Crystal & Space group & System & Theory & Result \\
\hline
La6GeSe5 & C2/m & (010) surface plane, 19.3 Å film & r2SCAN & mean distance to the nearest neighbour 3.016 Å; distance between the film's outermost nuclei 17.42 Å; shortest distance between two atoms 2.901 Å \\
Ga3InPAs3 & R3m & (11-20) surface plane, 4.0 Å film & HSE06 & mean distance to the nearest neighbour 2.392 Å; distance between the film's outermost nuclei 2.900 Å; shortest distance between two atoms 2.290 Å \\
NbTiCN & I41md & (110) surface plane, 4.6 Å film & r2SCAN & mean distance to the nearest neighbour 2.063 Å; distance between the film's outermost nuclei 3.158 Å; shortest distance between two atoms 2.000 Å \\
Ba2PI & R-3m & (11-20) surface plane, 7.0 Å film & HSE06 & mean distance to the nearest neighbour 3.181 Å; distance between the film's outermost nuclei 4.939 Å; shortest distance between two atoms 2.962 Å \\
MoRu7 & P-6m2 & (11-20) surface, 6.8 Å film & r2SCAN & mean distance to the nearest neighbour 2.547 Å; distance between the film's outermost nuclei 5.510 Å; shortest distance between two atoms 2.484 Å \\
CaPtAl & P4/nmm & (100) surface, 8.4 Å film & r2SCAN & mean distance to the nearest neighbour 2.668 Å; distance between the film's outermost nuclei 6.307 Å; shortest distance between two atoms 2.436 Å \\
Ti5O2 & - & thin film exposing the (001) face, about 8 Å thick, with Hf for the outermost Ti & PBEsol & mean distance to the nearest neighbour 2.032 Å; height between the outermost atoms 7.037 Å; distance from a replaced site to the nearest atom of the rest of the film 2.157 Å \\
Ni2Mo & Cmcm & (001) surface plane, 6.2 Å film & r2SCAN & mean distance to the nearest neighbour 2.505 Å; distance between the film's outermost nuclei 4.090 Å; shortest distance between two atoms 2.501 Å \\
Ruddlesden-Popper ZrBa2O4 & I4/mmm & (100) surface plane, 4.2 Å film & HSE06 & mean distance to the nearest neighbour 2.181 Å; distance between the film's outermost nuclei 2.994 Å; shortest distance between two atoms 1.918 Å \\
Al2NiIr2Ru3 & P4/mmm & (110) surface plane, 5.8 Å film & r2SCAN & mean distance to the nearest neighbour 2.518 Å; distance between the film's outermost nuclei 4.186 Å; shortest distance between two atoms 2.407 Å \\
ScAsTe & Pnma & (010) surface plane, 7.8 Å film & r2SCAN & mean distance to the nearest neighbour 2.654 Å; distance between the film's outermost nuclei 6.491 Å; shortest distance between two atoms 2.441 Å \\
Ba3In2Ge2 & Immm & (010) surface, 10.1 Å film & r2SCAN & mean distance to the nearest neighbour 3.009 Å; distance between the film's outermost nuclei 8.292 Å; shortest distance between two atoms 2.690 Å \\
Ga2Ir2LaSr & P-3m1 & (11-20) surface plane, 6.4 Å film & r2SCAN & mean distance to the nearest neighbour 2.647 Å; distance between the film's outermost nuclei 4.202 Å; shortest distance between two atoms 2.389 Å \\
TiWO4 & P21212 & (100) surface plane, 9.3 Å film & r2SCAN & mean distance to the nearest neighbour 1.896 Å; distance between the film's outermost nuclei 9.437 Å; shortest distance between two atoms 1.827 Å \\
La5As4S & I4/mmm & (110) surface plane, 6.1 Å film & r2SCAN & mean distance to the nearest neighbour 2.960 Å; distance between the film's outermost nuclei 3.107 Å; shortest distance between two atoms 2.855 Å \\
NiAg2Sr2O2Se2 & I4/mmm & (100) surface plane, 4.0 Å film & r2SCAN & mean distance to the nearest neighbour 2.313 Å; distance between the film's outermost nuclei 8.033 Å; shortest distance between two atoms 1.952 Å \\